HSE run on monoclinic Al3In2N8Y3 (#10), keeping the Y3Sc3In2N8 lattice finished: avg. NN distance rNN = 2.128 Å, average Al-site bond length (6 nearest neighbors) = 2.329 Å
r²SCAN run on monoclinic ordered Mg0.25Cd0.5Hg0.25S0.25Te0.75 (#6), keeping the MgZn2HgSTe3 lattice finished: avg. NN distance rNN = 2.589 Å, avg. 1NN shell distance (Cd site) = 2.669 Å